First-principles data

Calculations on the neutral Zn vacancy (V_Zn) in Pd4 Sc5 Zn1 (space group P4/mmm) (40-atom host supercell) with PBEsol yield a DOS within ~0.4 eV of EF of 0.768 states/eV per atom.

Calculations on a neutral Au interstitial (Au_i) in Au1 Mg5 Zn2 (space group Fmmm) (32-atom host supercell) with r2SCAN yield a DOS within ~0.4 eV of EF of 0.297 states/eV per atom.

Calculations on a neutral Ru-on-Al antisite (site 2 of 6) in Ru4IrNiAl6 (space group P4mm) (48-atom cell) with PBEsol yield a DOS within ~0.4 eV of EF of 0.533 states/eV per atom, a spin polarization near EF of -3.65 %, a total magnetic moment per cell of 1.651 μB and a highest spin moment of any atom of 1.062 μB.

With HSE06+D3(BJ), we obtain for a Bi dopant on a S site (Bi_S) (site 3 of 4) in Hf1 S8 Ta1 Zr2 (space group C2/m) (site fraction 1/16) a DOS within ~0.4 eV of EF of 0.266 states/eV per atom.

With PBEsol, we obtain for a Li dopant on a Ni site (Li_Ni) in beta1-Ni3Si (site fraction 1/24) a DOS within ~0.4 eV of EF of 0.527 states/eV per atom.

With r2SCAN, we obtain for a N dopant on a C site (N_C) (site 1 of 2) in C1 Mo2 (space group P-31m) (site fraction 1/9) a DOS within ~0.4 eV of EF of 0.645 states/eV per atom.

Calculations on a Cd dopant on a Ga site (Cd_Ga) in Ga1 Zn2 (space group I4/mmm) (site fraction 1/9) with optPBE-vdW yield a DOS within ~0.4 eV of EF of 0.262 states/eV per atom.

Calculations on a Sb dopant on a Ga site (Sb_Ga) in Ga1 N1 Ti2 (space group P63/mmc) (site fraction 1/8) with PBEsol yield a DOS within ~0.4 eV of EF of 0.455 states/eV per atom.

Calculations on a neutral Ga-on-S antisite defect (Ga_S) in Ba1 Cu2 Ga1 S4 (space group I-42m) (32-atom host supercell) with HISS yield a DOS within ~0.4 eV of EF of 0.220 states/eV per atom.

With r2SCAN, we obtain for a Zn dopant on a Cu site (Zn_Cu) in Cu4 Nb4 Si4 Ta1 (space group I4/m) (site fraction 1/8) a DOS within ~0.4 eV of EF of 0.296 states/eV per atom.

Calculations on AlB2-type ZrB2 (space group P6/mmm) with HSE06 yield a DOS within ~0.4 eV of EF of 0.089 states/eV per atom.

Calculations on Ga substituting for Ge (5-fold site) in Ca2Ir4InGe3 (space group C222) (1 in 9) with HSE06 (remark: doubtful: the cells may differ in a second way, such as a distortion that only some of them made, so their differences needn't come from the stated change) yield a DOS within ~0.4 eV of EF of 0.289 states/eV per atom.

Calculations on a P dopant on a Te site (P_Te) (site 2 of 7) in Hf1 Pd3 Se1 Te7 (space group P3m1) (site fraction 1/21) with SOGGA yield a DOS within ~0.4 eV of EF of 0.452 states/eV per atom.

With MS0, we obtain for PrPdGa (space group Pnma) a DOS within ~0.4 eV of EF of 1.097 states/eV per atom, a spin polarization near EF of 58.76 % and a highest spin moment of any atom of 2.103 μB.

With r²SCAN+SOC, we obtain for Ag1 Cu1 Hf2 (space group P4mm) a DOS within ~0.4 eV of EF of 0.494 states/eV per atom.

With GFN1-xTB (tight binding), we obtain for Ge15 Sn1 (space group P-42m) a DOS within ~0.4 eV of EF of 0.069 states/eV per atom.